{"compound": "a-InGaZnO4 at a low density of 5.24 g/cm³", "system": "O atom (bonded to 1 In and 3 Zn at 1.97 to 2.18 Å), pristine, quenched model 8", "method": "LAK on r2SCAN geometries", "remark": "such values missed their lab check; a learned potential made the glass", "C_Q(¹⁷O) [MHz]": 1.20}